Simulation summary

With r²SCAN+rVV10, we obtain for CsRb2Sb2Cl9 (space group P-3m1) a shear modulus G of 8 GPa and a Young's modulus E of 21 GPa. With DFT-r2SCAN, we obtain for Sc16PdCu32Ga15 (space group Im-3m) an average volume per atom of 14.4 A^3/atom. Calculations on YGeO (space group P4/nmm) with DFT-r2SCAN yield a magnetization M of 0.00 μ_B/atom. With r²SCAN, Reuss's bound at 300 K, we obtain for Zn2SiO4-III (space group Pnma) a bulk modulus (Reuss bound) at 300 K calculated with r²SCAN of 87.9 GPa. With r²SCAN+rVV10, we obtain for La2Co (space group C2/m) a magnetization M of 0.00 μ_B/atom. Calculations on TiSn2O6 (space group P42/mnm) with r²SCAN+U yield a mass density of 6.09 g/cc and an energy above the lowest-energy combination of other phases of 27 meV per atom. With DFT-r2SCAN, we obtain for YCuAl2 (space group R-3m) a formation energy of -0.50 eV/atom. With DFT-r2SCAN, we obtain for the (10-1) facet of La7Cu16ZnO32 (space group P1) a surface energy σ of 1.31 J/m². With DFT-r2SCAN, we obtain for SmGeO (space group R-3m) (remark: no self-trapped carrier was found) a STH binding energy of 0.00 eV. With r²SCAN+rVV10, we obtain for BaMgCdSe3 (space group Cmcm) a magnetization M of 0.00 μ_B/atom. With r²SCAN, against HSE06's band edges, we obtain for a C interstitial defect (C_i) in ZrO2 (space group Pca21) a defect donor level below the conduction band edge of 2.32 eV and a defect acceptor level above the valence band edge of 3.34 eV. With a hydrogen-like model (on r²SCAN+rVV10's band mass), we obtain for a Na interstitial defect (Na_i) in wurtzite InAs (remark: a hydrogen-like estimate) a defect donor level below the conduction band edge of 0.00 eV and a deepest defect level measured from the nearest band edge of 0.00 eV.